DFT results

At the HSE06+D3 level, Sb2SnTe5 in No. 1 shows a calculated band gap of 1.15 eV.

At the HSE06 level, the (110) face of Fe2Ir in No. 12 (7.9 Å thick film) shows a calculated band gap of 0.00 eV.

At the HISS level, a slab model of the (010) surface of AlCu (~8 Å thick, indexed on the ordered crystal's axes, outermost Al replaced by Ti) shows a calculated band gap of 0.00 eV.

According to HSE06, CoCuSe4Sn in No. 74 has a calculated band gap of 0.71 eV.

According to PBEsol, Sr3Fe2PbO9 in P-3m1 has a calculated band gap of 0.00 eV.

According to HSE06, the (110) face of MgZr in No. 129 (10.8 Å thick film) has a calculated band gap of 0.00 eV.

At the HSE06@PBE level, Rb8SiGeO8 in P1 shows a calculated band gap of 4.09 eV.

According to r2SCAN, the (010) face of AlPtY in No. 62 (6.6 Å thick film) has a calculated band gap of 0.00 eV.

According to r2SCAN, the (11-20) face of AuGeLa in No. 187 (11.0 Å thick film) has a calculated band gap of 0.00 eV.

According to HSE06, the (010) surface of B3NPAs in Cm (8.9 Å film) has a calculated band gap of 1.95 eV.

At the PBEsol level, ScGa3Al3N7 in Cm shows a calculated band gap of 2.70 eV.

At the HSE06 level, AuClCsF2 in No. 12 (remark: doubtful: it relaxed to a cell whose proportions differ from the given one's by over 8%) shows a calculated band gap of 3.04 eV.

According to HSE06, the (110) face of Cr3V in No. 63 (9.3 Å thick film) has a calculated band gap of 0.00 eV.

At the HSE06 level, BeP2Si in No. 31 shows a calculated band gap of 0.99 eV.

At the B3PW91 level, K2PbSe4Sn2 in No. 12 shows a calculated band gap of 1.54 eV.

According to HSE06, the (110) face of OSZn2 in No. 122 (3.5 Å thick film) has a calculated band gap of 4.01 eV. Measurements on ZnO0.5S0.5 (alloy) find a band gap of 2.6 eV (film).

According to HSEsol, the (100) surface of CaMg2Zn9 in C2/m (12.7 Å film) has a calculated band gap of 0.00 eV.

At the HSE06 level, C3Lu8N in No. 166 shows a calculated band gap of 0.00 eV.

At the rev-vdW-DF2 level, the (11-20) face of AlCuPt in No. 164 (6.4 Å thick film) shows a calculated band gap of 0.00 eV.

At the PBEsol+DMFT level, a sheet of VSiTe in P4/nmm (3 layers) shows a calculated band gap of 0.00 eV.

According to PBEsol, Ge2Pd7Sn in No. 139 has a calculated band gap of 0.00 eV.

According to HSEsol, a slab model of the (100) surface of Ca4GeS5 (~9 Å thick, indexed on the ordered crystal's axes, outermost Ca replaced by Pb) has a calculated band gap of 2.31 eV.

According to TASK, a slab model of the (11-20) surface of As2Mg2Y (~11 Å thick, indexed on the ordered crystal's axes, outermost Mg replaced by Cd) has a calculated band gap of 0.00 eV.

At the r2SCAN level, the (110) face of FeNi3P2 in No. 15 (13.5 Å thick film) shows a calculated band gap of 0.00 eV.

According to HSE06, the (11-20) surface of Mg2Pd3Sb in P-3m1 (4.5 Å film) has a calculated band gap of 0.00 eV.

At the PBEsol level, the (100) surface of Pt5Zn2Al in Pbam (13.5 Å film) shows a calculated band gap of 0.00 eV.

According to HISS, the (11-20) face of MgN2Ti in No. 166 (10.5 Å thick film) has a calculated band gap of 2.13 eV.

According to SG4, the (100) face of TaTi in No. 129 (8.2 Å thick film) has a calculated band gap of 0.00 eV.

At the BEEF-vdW level, CLaNi2Sb in No. 63 shows a calculated band gap of 0.00 eV.

According to sX-LDA, BaP2SrZn in No. 36 has a calculated band gap of 0.95 eV.

According to optB88-vdW, the (100) face of Ge2Pd2Y in No. 139 (6.3 Å thick film) has a calculated band gap of 0.00 eV.

According to HISS, MoN2Zn in No. 194 has a calculated band gap of 1.29 eV.